{"formula": "InGaPaCl6", "sg": "P-31c, No. 163", "xc": "r²SCAN+rVV10 shifted to the HSE06 gap", "refractive index in the long-wavelength limit": 1.81, "clamped-ion dielectric permittivity ε(∞)": 3.27, "optical constant n at 589 nm": 1.85, "long-wavelength Δn": 0.053, "birefringence Δn at 589 nm": 0.057, "Abbe number Vd": 30}